Computed values

PBEsol run on Fr2PdBr6 (Fm-3m), (111) surface, 12.4 Å film finished: electron affinity = 5.11 eV
SG4 run on In₅NAs₃Sb(11-20) surface (R3m), 6.3 Å film finished: electron affinity = 4.22 eV
HSE06 run on ordered GeSe₀.₂₅Te₀.₇₅(110) surface (P2/c), 10.4 Å film (remark: doubtful: the cells may differ in a second way, such as a distortion that only some of them made, so their differences needn't come from the stated change) finished: electron affinity = 3.47 eV
rev-vdW-DF2 run on Mo₂S₂SeTe (Cm), sheet, 1 layer (remark: doubtful) finished: electron affinity = 4.49 eV
PBEsol run on InTaO₄(001) surface (C2/m), 6.6 Å film finished: electron affinity = 6.00 eV
HSE06 run on KGdS₂(11-20) surface (R-3m), 6.1 Å film finished: electron affinity = 2.20 eV
HISS+SOC run on BaSrSi(100) surface (Pnma), 12.6 Å film finished: electron affinity = 1.49 eV
PBEsol run on Li₂TaO₃(010) surface (C2/m), 13.2 Å film finished: electron affinity = 3.10 eV
r²SCAN+D4 run on ordered CdSe₀.₅Te₀.₅(100) surface (P4/nmm), 4.2 Å film finished: electron affinity = 3.99 eV
HLE16 run on ordered Na₀.₈Li₀.₂I(100) surface (Immm), 8.9 Å film finished: electron affinity = 2.16 eV
r²SCAN+D3(BJ) run on InSbSeTe2 (R-3m), sheet, 1 layer (remark: doubtful) finished: electron affinity = 4.86 eV
PBEsol run on Na₃GaI₄(100) surface (I4/mmm), 12.8 Å film finished: electron affinity = 2.40 eV